Simulation summary

Q: What does spin-polarised G0W0@r2SCAN+U give for brunogeierite (iron orthogermanate) (start: r²SCAN+U)?
A: The E(lowest empty d) − E_CBM (G0W0, r2SCAN+U starting point) is 1.27 eV.

Task: estimate the r2SCAN result for VFe(110) surface (Fd-3m) (spin-restricted).
Answer: surface energy 2.89 J/m²

Task: estimate the r2SCAN+rVV10 result for Ni3Se8 (R-3) (remark: the magnetic order is undecided).
Answer: magnetic moment 0.09 μB per atom

Task: estimate the r2SCAN result for Sc6Mg5Sn (Cmmm).
Answer: density 3.09 g/cm³, E_compound − E_competing phases 15 meV/atom, cohesive energy 3.18 eV per atom and DOS at EF 0.73 per eV per atom

Task: estimate the r2SCAN result for MnFeCo6 (Amm2).
Answer: bulk modulus K 191 GPa

Q: What does r2SCAN+rVV10 give for xilingolite (Pb3Bi2S6)?
A: The density is 7.10 g/cm³, the E_compound − E_competing phases is 4 meV/atom and the cohesive energy is 3.56 eV per atom.
Measurements on Pb3Bi2S6 (C2/m) find a density of 7.08 g/cm³ (xilingolite, monoclinic, natural mineral, measured directly).

Q: What does HSE06 give for Ag2ZnSnTeS3 (Cm)?
A: The calculated Eg (direct) is 0.91 eV.

Task: estimate the r2SCAN result for chalcopyrite zinc tin arsenide (I-42d).
Answer: density 5.48 g/cm³, E_compound − E_competing phases -93 meV/atom and cohesive energy 2.88 eV per atom
As measured, it has a density of 5.53 g/cm³ (chalcopyrite, pycnometric).

Q: What does r2SCAN give for Y2MoO5 (Pnma)?
A: The cell volume per atom is 11.3 Å³ per atom.

Q: What does r2SCAN give for D03 Fe3Ga(110) surface?
A: The Ead of O using r²SCAN is -1.072 eV.

Q: What does HSE06 give for MgAlH5 (C2221)?
A: The cell volume per atom is 8.9 Å³ per atom.

Q: What does r2SCAN+rVV10 give for ZrGeTe4 (Cmc2_1)?
A: The calculated Eg (direct) is 0.55 eV.

Q: What does r2SCAN give for PbLu2O2(105) surface (I4/mmm)?
A: The surface energy is 1.07 J/m².

Q: What does r2SCAN give for ZnAlAsS (Pmn2_1)?
A: The density is 3.91 g/cm³, the E_compound − E_competing phases is 1 meV/atom and the cohesive energy is 3.52 eV per atom.

Q: What does r2SCAN give for TaPt2Cu (Pmmn)?
A: The density is 17.80 g/cm³, the E_compound − E_competing phases is -30 meV/atom, the cohesive energy is 6.45 eV per atom and the DOS at EF is 0.36 per eV per atom.

Task: estimate the r2SCAN0 result for Ba7Sr8VO4(O2)14 (P1).
Answer: cell volume per atom 15.5 Å³ per atom

Q: What does BEEF-vdW, on RPBE's structures give for Ti2NbC2(10-1) surface (C2/c)?
A: The E_ads(Cl) from BEEF-vdW is -2.83 eV.

Task: estimate the the study of a defect (r2SCAN, against HSE06's band edges) result for a substitutional Hg impurity at the Ga site in ordered Ga0.75Al0.25N (Cm).
Answer: defect formation energy (DFE) with EF at the center of the band gap, under defect-favoring growth conditions 4.68 eV

Task: estimate the r2SCAN result for ZnIn2GeN4(110) surface (I-42m) (remark: from the mean of two faces 0.9 eV apart).
Answer: electron affinity Eea calculated with a semilocal XC functional 4.96 eV and semilocal IP 5.74 eV

Task: estimate the r2SCAN result for SrZn2As2(11-20) surface (P-3m1).
Answer: adsorption energy of intact H2 (r²SCAN) -0.10 eV

Task: estimate the r2SCAN+rVV10 result for Sr3In7Sn4 (Immm).
Answer: mean specific surface energy of the Wulff polyhedron 0.54 J/m², equilibrium morphology flatness 1.06, equilibrium crystal shape (ECS) elongation 1.04, Wulff crystal sphericity 0.95 and formation energy of a 5-nanometer particle -0.264 eV per atom

Task: estimate the r2SCAN result for Th2Ni7(0001) surface (R-3m).
Answer: surface energy 1.44 J/m²

Q: What does G0W0@r2SCAN, before the exciton give for rankinite (tricalcium disilicate)?
A: The calculated G0W0 band gap without excitonic effects is 7.42 eV.

Q: What does r2SCAN+rVV10 give for SmIO5 (C2/c)?
A: The density is 5.96 g/cm³ and the E_compound − E_competing phases is 53 meV/atom.